Calculated properties

Q: What does PBEsol ΔSCF on r2SCAN geometries give for Cl on O's site in monoclinic ZrO2 (P21/c) (charge +1, on the O site with 3 Zr at 2.05 to 2.16 Å, atom: Zr with 6 O at 2.04 to 2.25 Å and 1 Cl at 2.63 Å, 2.6 Å from the defect) (remark: such values missed their lab check, which had only other elements)?
A: The Zr 3d XPS chemical shift relative to the defect-free host is 0.30 eV.

Q: What does r2SCAN ΔSCF give for a zirconium–oxygen divacancy (V_Zr–V_O) in HfZrO4 (Pc, no. 7) (polar orthorhombic phase, Hf and Zr in alternate (001) planes, charge -2, on the O site with 2 Zr at 2.04 to 2.16 Å and 1 Hf at 2.13 Å, atom: Zr with 6 O at 2.00 to 2.26 Å, 2.4 Å from the defect) (remark: such values missed their lab check, which had only other elements)?
A: The Zr 3d XPS chemical shift relative to the defect-free host is -0.21 eV, the initial-state contribution to the Zr 3d core-level shift relative to the perfect crystal is -0.22 eV and the final-state term of the Zr 3d CLS (referenced to the defect-free bulk) is 0.01 eV.

Task: estimate the PBEsol ΔSCF on HSE06 geometries result for a Zr atom (bonded to 7 O at 1.99 to 2.60 Å; 2.4 Å from the defect's centre; 3.9 Å into the orthorhombic Hf0.5Zr0.5O2 from the interface) at an O vacancy (charge +2; 1.8 Å into the orthorhombic Hf0.5Zr0.5O2 from the interface) in a stack of orthorhombic-phase (100) Hf0.5Zr0.5O2 on top of a-SiO2 (remark: atoms' shifts narrowly missed their lab check; one small model of the interface; the alloy is an ordered stand-in).
Answer: core-level Zr 3d binding-energy shift (relative to the mean line inside the orthorhombic Hf0.5Zr0.5O2 without the defect) 0.11 eV, initial-state part of the Zr 3d shift (relative to the mean line inside the orthorhombic Hf0.5Zr0.5O2 without the defect) 0.05 eV and final-state part of the Zr 3d CLS vs. the mean line in the interior of defect-free o-Hf0.5Zr0.5O2 0.06 eV

Q: What does HSE06 ΔSCF give for a Zr atom (bonded to 6 O at 2.00 to 2.30 Å; 2.5 Å from the defect's centre; 5.0 Å into the amorphous ZrO2 from the interface) at an O vacancy (charge +2; 3.1 Å into the amorphous ZrO2 from the interface) in a stack of amorphous ZrO2 on amorphous Al2O3 (remark: atoms' shifts narrowly missed their lab check; one small model of the interface; includes a wider rearrangement of the stack)?
A: The core-level shift (CLS) of Zr 3d from its mean binding energy inside the pristine (defect-free) amorphous ZrO2 is 0.25 eV.

Q: What does LAK ΔSCF on r2SCAN geometries give for a Zr atom (bonded to 6 O at 2.05 to 2.15 Å; 3.5 Å from the defect's centre; 3.4 Å into the monoclinic ZrO2(010) from the electrode's outer plane) at La on Zr's site (2.8 Å into the monoclinic ZrO2(010) from the electrode's outer plane) in a stack of (010)-oriented monoclinic ZrO2 between two (001)-oriented TiN electrodes with O added at an areal density of 5.5 nm⁻² (remark: atoms' shifts narrowly missed their lab check; one small model of the interface; includes a wider rearrangement of the stack; without the defect, a final state screened by an electron from the metal, up to 1 eV under the poorly screened one; a final state screened by an electron from the metal, up to 1 eV under the poorly screened one)?
A: The ΔBE (Zr 3d, same atom, with defect minus without) is -0.20 eV.

Task: estimate the HSE06 ΔSCF on r2SCAN geometries result for a silicon–oxygen divacancy (V_Si–V_O) in ZrSiO4 (I41/amd, no. 141) (charge -2, atom: Zr with 7 O at 1.97 to 2.31 Å, 2.4 Å from the defect) (remark: such values missed their lab check, which had only other elements).
Answer: Zr 3d XPS chemical shift relative to the defect-free host -0.96 eV